DFT results

| formula | case | theory | remark | NQCC C_Q for ¹⁷O [MHz] | asymmetry parameter of the nuclear quadrupole interaction |
|---|---|---|---|---|---|
| InGaZnO4 (amorphous, quench rate = 270 K/ps) | O atom (bonded to 1 In, 1 Ga and 1 Zn at 1.84 to 2.17 Å), undefected host, quenched structure no. 2 | r2SCAN meta-GGA | such values missed their lab check; a learned potential made the glass | 5.85 | 0.81 |